Simulation summary

formula; space group; case; functional; remark; result
the reaction Pt(MeCp)(CH3)2* → Pt(CH3)2* + (MeCp)* on Si-terminated PtSi(011) (axes b < a < c); -; -; harmonic transition-state theory on r2SCAN+rVV10//rev-vdW-DF2; "the same calculation in rev-vdW-DF2 missed its lab check on barriers; a pose with a barely broken bond is lower"; base-10 logarithm of the per-site reverse rate constant in s⁻¹ at 300 °C and unit coverages 2.2
monoclinic HfO2; -; Al_Hf-S_O, charge state +3, 3-fold coordinated O site, C1 symmetry; PBEsol at r2SCAN's lattice; -; mean S–O distance (defect S to 2 O neighbours) 1.591 angstrom
(-111)-oriented monoclinic ZrO2 after surface hydroxylation (4.5 × 10¹⁴ OH/cm² in bridging sites); -; "C atom (bonded to 3 H and C; C-C 1.52 Å) of intact adsorbed GaEt3, adsorbate coverage of 0.75 per nm²"; HSE06 ΔSCF on r2SCAN+rVV10 geometries; "its lab check passed, but had no case like this; a bond of the surface opens"; C 1s BE (vs. E_vac of the adsorbate-free surface, one-point calibration to experiment) 289.40 eV
amorphous Ga-Zn oxide (Ga:Zn = 2:1); -; Zn atom (bonded to 4 O at 1.89 to 2.12 Å), defect-free, quenched sample 5; LAK on r2SCAN geometries; "such values missed their lab check; a learned potential made the glass"; zinc-67 quadrupolar coupling C_Q 25.0 MHz
reaction cyclo[C(CH2CH3)(Si)CHCHCHCH]* → (EtCp)* + Si* on Co/Si-terminated CoSi2(110); -; -; rev-vdW-DF2; not checked against measurements; reaction energy at infinite separation of the adsorbed species 0.00 eV
amorphous indium gallium oxide with an atomic In:Ga ratio of 1:2; -; "Ga atom (neighbours O at 1.86, 1.88, 1.89 and 2.05 Å; H at 1.70 Å; nearest metal Ga at 2.78 Å; 1.7 Å from the defect) at an O vacancy holding one H (charge +1; as H on metal; the missing O was bonded to 1 In and 3 Ga; nearest metals Ga at 1.9 Å, Ga at 1.9 Å, Ga at 2.2 Å, In at 2.3 Å and Ga at 3.4 Å)"; r2SCAN ΔSCF; "not checked against measurements; a learned potential made the glass; without the cell's charged background, about 0.2 eV higher per unit of positive charge"; Ga 2p core-level binding energy shift relative to the Ga average in the defect-free film -0.01 eV
isolated Li adatom on an unsupported 1T-HfS2 monolayer; -; -; DFT-HSE06; "depends on the cell's size; not checked against measurements"; binding energy of the free neutral atom to the sheet (positive if bound) 2.59 eV
reaction H2* → 2 H* on Ru/Si-terminated CsCl-type RuSi(110) precovered with 14.4 H per nm²; -; surface cell area 0.97 nm²; rev-vdW-DF2; getting through the layer probably has a higher barrier; "dTS(H–H) of the breaking bond 1.25 angstrom; absolute value of the transition-state imaginary frequency, frozen slab 749 cm⁻¹; net Bader charge of the adsorbate at the transition state -0.12 e; zero-point energy correction to the forward activation energy 0.02 eV"
gas-phase ligand exchange Ru(Me-amd)2(CO)2 + BCl3 → Ru(Me-amd)Cl(CO)2 + BCl2N(C(CH3)(NCH3))(CH3); -; Me-amd: N,N'-dimethylacetamidinate; transition-state theory with Eckart tunneling on PBE0-D3(BJ)//ωB97X-D3(BJ); "not checked against measurements; overstated, as the saddle lies below the reactants"; "log10 rate constant (cm3 molecule-1 s-1, 100 °C, high-P limit) -14.0; log10 rate constant (cm3 molecule-1 s-1, 200 °C, high-P limit) -14.5; log10 rate constant (cm3 molecule-1 s-1, 300 °C, high-P limit) -14.7; log10 rate constant (cm3 molecule-1 s-1, 400 °C, high-P limit) -14.8"
scission of surface-bound Ru(PF3)4 into surface-bound Ru(PF3)3 and PF3 on the Al/Ru termination of RuAl(110); -; -; optB88-vdW//rev-vdW-DF2; this method puts whole depositions too far uphill; reaction energy at infinite separation of the adsorbed species -0.78 eV
Co substituting for W at the (114)[1-10] symmetric tilt grain boundary in C11b WSi2; -; substituting for W 1.1 Å from the boundary plane, one solute atom per 0.82 nm²; DFT-r2SCAN; not checked against measurements; segregation energy relative to a substitutional site in bulk WSi2 (negative = favorable segregation) -1.81 eV
α-cristobalite SiO2(101) surface with 4.9 single silanol groups per nm²; -; band of the Si-O stretch of OH bonded to Si and Zr (one mode per cell) at the reacting site before the step Zr-O-H* + HfCl4 → Zr-O-HfCl3* + HCl (earlier: ZrCl4 binds at O-H and loses Cl as HCl, then H2O replaces the grafted group's Cl with OH, releasing HCl (three times)), cell area 1.6 nm²; DFT-PBEsol; such values missed their lab check in r2SCAN+rVV10; harmonic vibrational frequency 831 cm⁻¹
Al3Sc; Pm-3m; L12 structure, uniaxial-strain loading normal to (100) (transverse strains zero); DFT-PBEsol; past the first instability in r2SCAN; "σ_true (tension, ε = 33%) 18.3 GPa; σ_true (tension, ε = 36%) 18.0 GPa"
reaction Al(EtCp)(CH3)* → Al(EtCp)* + CH3* on Al-terminated NiAl(100); -; -; harmonic transition-state theory on optB88-vdW//rev-vdW-DF2; "the same calculation in rev-vdW-DF2 missed its lab check on barriers; an adsorbate's ring lies on the surface, and has nearly left its metal"; "log₁₀ of the forward rate constant kf (s⁻¹) at 200 °C 4.6; log₁₀ of the forward rate constant kf (s⁻¹) at 300 °C 6.0; log₁₀ of the forward rate constant kf (s⁻¹) at 400 °C 7.0; base-10 logarithm of the per-site reverse rate constant in s⁻¹ at 300 °C and unit coverages 3.1"
protolytic elimination of HCl from SiCl4 + CH3SH to form SiCl3SCH3 in the gas phase; -; -; CCSD(T)//ωB97X-D3(BJ); the same calculation in ωB97M-V missed its lab check on activation energies; singlet TS enthalpy relative to isolated reactants (T = 298 K) 137.7 kJ/mol
gaseous RhO(Me-amd)(CO)2; -; Me-amd: N,N'-dimethylacetamidinate; PW6B95-D3(BJ)//ωB97X-D3(BJ); a species has a lower, rearranged form; E(triplet) − E(singlet) 8.4 kJ/mol
the reactant complex of the gas-phase protolysis Ga(C2H5)F2 + HF → GaF3 + C2H6; -; singlet; r2SCAN-D4//ωB97X-D3(BJ); not checked against measurements; enthalpy relative to the separated reactants at 298 K -53.9 kJ/mol
corundum (Al2O3); -; C_O-Ca_Al, charge +1, atom: C with 2 O at 1.51 to 1.56 Å, 2 Al at 1.92 to 1.93 Å and 1 Ca at 2.46 Å, part of the defect; r2SCAN ΔSCF; "such values missed their lab check; less sure, as charge may have moved towards the hole"; "C 1s core-level shift with respect to C_Al in the +1 charge state -5.97 eV; final-state component of the C 1s CLS (vs. C_Al with q = +1) -0.26 eV"
slab model of the antipolar orthorhombic Pbca Hf0.5Zr0.5O2 (211) surface (free-standing, 5 cation layers); -; clean film at a biaxial strain of +1.5%, Hf planes alternating with Zr planes, indexed to a 10.0 × 5.2 × 5.1 Å bulk cell; r2SCAN+rVV10; not checked against measurements; bulk energy change from the unstrained monoclinic (P21/c) phase to the parent crystal at the slab's strain 40.5 meV per cation
an O vacancy with added 2 F near the interface of HfO2/SiO2 on Si(001); -; 0.1 Å into the amorphous SiO2 from interface 1, the upper (001) face of Si against SiO2; DFT-r2SCAN; "one site in one model; not checked against measurements"; "E_bind(2 F) referenced to free atoms, positive for binding, q = 0 for both initial and final states 9.77 eV; energy to remove 2 F atoms to the free-atom limit, Fermi level at the top of the Si valence band 9.77 eV; Eb relative to 2 isolated F atoms (Eb > 0 if bound), EF at midgap of Si 9.77 eV; energy gained on binding 2 isolated fluorine atoms, Fermi level at the CBM of Si 9.77 eV"
diffusion of the pair of substitutional Cl and a vacancy on Ni sites along the coincidence interface of NiAl(110) with Si-terminated 3C-SiC(111); -; domain-matched at 10:14 surface unit cells, 10.9° twist, SiC carrying strains of 1.4% and -0.6%; DFT-PBEsol; "the same calculation in r2SCAN missed its lab check; an idealized interface; a path might leave an antisite behind"; "Em along [001] 3.46 eV; Em along [1-10] 3.24 eV; excess migration barrier over bulk for the easiest direction 0.45 eV; migration barrier in the easiest direction minus the bulk's, plus the segregation energy -1.92 eV"
amorphous phase of In-Ga-Zn-O with 3:1:1 cation stoichiometry; -; "Ga atom (with a share of the trapped electrons; neighbours O at 1.84, 1.84 and 1.89 Å; nearest metal In at 2.74 Å; 1.67 Å from the defect) at an O vacancy with one H 3.6 Å away (charge -1; as H on metal; the missing O was bonded to 3 In; the metals nearest to the vacant site are Ga at 1.7 Å, In at 1.7 Å, In at 2.3 Å, In at 3.1 Å and In at 3.1 Å)"; DFT-r2SCAN; "such values missed their lab check; a learned potential made the glass; it may ionize in a larger cell; metals trap two of the electrons, and in HSE06 such forms are almost never as stable as charge +1"; "C_Q(⁷¹Ga) 10.2 MHz; electric field gradient asymmetry parameter 0.58"
amorphous InGaZnO4 (cooled at 3 K/ps); -; "Ga atom (neighbours O at 1.80, 1.82 and 1.83 Å; nearest metal Ga at 2.59 Å; 1.74 Å from the defect) at an O vacancy holding one H (charge 0; as H on metal; the missing O was bonded to 3 Ga; nearest metals Ga at 1.7 Å, Ga at 1.9 Å, Ga at 2.2 Å, Ga at 3.0 Å and Zn at 3.4 Å)"; HSE06 on r2SCAN geometries; "not checked against measurements; a learned potential made the glass; this method's Ga and In couplings were 30 to 70% too small in two measured radicals; the isotropic part lacks core polarization; this form is never the stable one in HSE06"; "⁶⁹Ga isotropic hyperfine coupling constant 589 MHz; ⁶⁹Ga hyperfine tensor principal component with the smallest absolute value 535 MHz; ⁶⁹Ga hyperfine tensor eigenvalue of second-largest magnitude 540 MHz; largest-magnitude ⁶⁹Ga A-tensor principal component 692 MHz"
amorphous phase of In-Ga-Zn-O with 1:1:4 cation stoichiometry; -; Zn atom (bonded to 4 O at 1.92 to 2.17 Å), melt-quench model no. 5, without defects; LAK on r2SCAN geometries; "such values missed their lab check; a learned potential made the glass"; zinc-67 quadrupolar coupling C_Q 32.6 MHz
single W impurity in carbon-doped silicon oxide (SiCOH) with 25% CH2 bridging; -; q = 0, cell-to-cell mean; PBEsol on r2SCAN geometries; "not checked against measurements; the glass is a bond-switching model; an electronic state is unsure; a saddle is unconfirmed; a lower path may be missing"; energy barrier to migrate 10 Å from the most stable site 3.40 eV
beta-Si3N4; P63/m; point defect H_N, 2c (threefold axis) N site, charge -2, H relaxed off-site into an interstitial–vacancy pair; DFT-r2SCAN; -; "on-site force constant of H along the softest direction 2.6 eV/Å²; on-site IFC of H (intermediate axis) 6.3 eV/Å²; on-site force constant of H along the stiffest direction 12.5 eV/Å²"
otherwise H-covered 3C-SiC(001)-2×1; -; "reaction C2H2(g) → C2H2* (addition to dangling bonds; one C atom bonds to the bare site) at a bare Si atom, a neighbouring Si bears H, 1.52 nm² cell"; HSE06-D3(BJ)//r2SCAN+rVV10; not checked against measurements; "adsorption energy before reaction (negative if bound) -0.22 eV; energy change on going from the separated reactants to the product -1.24 eV"
reaction Ru(cyclo[C(C(CH3)2)CHCHC(CH3)CHCH])(chd)* → Ru(chd)* + cyclo[C(C(CH3)2)CHCHC(CH3)CHCH]* on Ru(10-11); -; chd: 1,3-cyclohexadiene; harmonic transition-state theory on optB88-vdW//rev-vdW-DF2; "the same calculation in rev-vdW-DF2 missed its lab check on barriers; an adsorbate's ring lies on the surface, and has nearly left its metal; the saddle has no imaginary mode on a rigid slab; the barrier may be too low, as DFT didn't follow the whole path"; "log₁₀ of the forward rate constant kf (s⁻¹) at 200 °C 6.4; log₁₀ of the forward rate constant kf (s⁻¹) at 300 °C 7.5; log₁₀ of the forward rate constant kf (s⁻¹) at 400 °C 8.3; base-10 logarithm of the per-site reverse rate constant in s⁻¹ at 300 °C and unit coverages 3.0"
pristine Ge(100) in the p(2×2) buckled-dimer reconstruction after an uptake of 12.5 Cl atoms nm⁻²; -; recoil ejection of GeCl2 from the surface, individual trajectory after a 3.313 eV surface-normal kick toward the vacuum on GeCl2 as a whole, linked to the slab by 2 Ge–Ge bonds, its Ge located 1.46 Å below the uppermost atom, 1.28 nm² cell at 0 K; r2SCAN molecular dynamics; -; "maximum restoring force on GeCl2 2.03 eV/Å; GeCl2 rise at max. force 0.820 angstrom; θ of ejected GeCl2 (from the normal, on clearing the surface) 47 deg; E_trans,∥(GeCl2) on clearing the surface 0.15 eV; internal (rotational + vibrational) kinetic energy of the ejected GeCl2 as it comes clear 0.06 eV; instantaneous kinetic energy of the substrate atoms as the GeCl2 breaks clear 0.42 eV"
MoCl5 → SiCl4 → H2 thermal ALD cycle for MoSi2 on Si-terminated hex-MoSi2(10-11); -; doses: 10 Pa for 2 s then 100 Pa for 10 s then 100 Pa for 10 s, with 5 s purges; a mean-field microkinetic model on optB88-vdW//rev-vdW-DF2 (worse than guessing on published processes); "this model missed its lab check; some by-products' volatility is assumed; saturation is unsure, as dense layers rebuild the surface; etching; that may be false, as this functional puts deposition too far uphill"; "net growth per cycle (GPC) of Mo at 300 °C -1.4 atoms/nm²; net growth per cycle (GPC) of Si at 300 °C -2.8 atoms/nm²"
one Ca atom on free-standing monolayer h-BN with a Stone-Wales defect; -; where it lands from below; r2SCAN+rVV10; the atom heals the defect; "q_Bader(Ca) 0.69 e; μ_Ca (Hirshfeld) 0.39 Bohr magnetons; net spin moment 0.0 Bohr magnetons; nearest-neighbour Ca–N distance 2.46 angstrom; nearest-neighbour Ca–B distance 2.69 angstrom"
rutile TiO2; P42/mnm; point defect Os_Ti, charge 0, spin 1, about D2h symmetry, nucleus: Ti with 6 O at 1.92 to 1.97 Å, 3.59 Å from the atom with the most spin, mean of 4 alike; r2SCAN on HSE06 geometries; "hardly checked against measurements for such a metal; in a test radical the isotropic part was over 25% off the all-electron value"; "isotropic HFCC of titanium-47 0.36 MHz; dipolar hyperfine constant T for ⁴⁷Ti (A∥ = a_iso + 2T) 0.08 MHz"